First-principles data

crystal; case; theory; remark; ¹⁷O quadrupole coupling C_Q (eQV_zz/h) [MHz]
amorphous-phase InGaZnO4; "O atom (bonded to 2 In, 1 Ga and 1 Zn; 3.93 Å from the defect) at an O vacancy (charge 0; the missing O was bonded to 1 In and 2 Ga; nearest metals Ga at 1.6 Å, Ga at 1.8 Å, In at 2.3 Å, Zn at 2.9 Å and Zn at 3.0 Å)"; HSE06 on r²SCAN geometries; "such values missed their lab check; a learned potential made the glass"; 4.80